| Formula | Case | Functional | Sb 5p contribution to the orbital occupied by the extra electron in the fragmented anion [%] | Cl 3p contribution to the orbital occupied by the extra electron in the fragmented anion [%] | Excess-electron orbital RMS radius, dissociated anion [Å] |
|---|---|---|---|---|---|
| gaseous SbCl3(OMe2) | name: trichloro(dimethyl ether)antimony | ωB97M-V//ωB97X-D3(BJ) | 76 | 21 | 2.0 |